Crystal, System, Functional, Remark, Result
amorphous Al2O3 with 7.2 F per nm², "Cl atom (bonded to Ta; Cl-Ta 2.33 Å) of intact adsorbed TaCl5, coverage 0.90 per nm²", r2SCAN ΔSCF on r2SCAN+rVV10 geometries, "not checked against measurements; one small patch, and a learned potential made the glass; the surface is metastable, as it has a lower form; a bond of the surface opens", "core-level Cl 2p3/2 binding-energy shift (relative to Cl bonded to Ta in gaseous TaCl5, 2.27 Å from its heavy neighbour) -1.49 eV; initial-state part of the Cl 2p3/2 shift (relative to Cl bonded to Ta in gaseous TaCl5, 2.27 Å from its heavy neighbour) -0.73 eV; final-state (screening) part of the Cl 2p3/2 shift (relative to Cl bonded to Ta in gaseous TaCl5, 2.27 Å from its heavy neighbour) -0.76 eV"
a-SiO2 (4.1 OH/nm²), "Cl atom (in BCl; bonded to B) of the adsorbed product of the step O-H* + O-BCl2* → (O)2BCl* + HCl (earlier: BCl3 binds at O-H and loses Cl as HCl), at a coverage of 0.69/nm²", r2SCAN ΔSCF on r2SCAN+rVV10 geometries, "not checked against measurements; one small patch, and a learned potential made the glass; the surface is metastable, as it has a lower form; the product may have lower forms", core-level Cl 2p3/2 binding-energy shift (relative to Cl bonded to B in gaseous BCl3) -1.08 eV; initial-state part of the Cl 2p3/2 shift (relative to Cl bonded to B in gaseous BCl3) -0.63 eV; final-state (screening) part of the Cl 2p3/2 shift (relative to Cl bonded to B in gaseous BCl3) -0.45 eV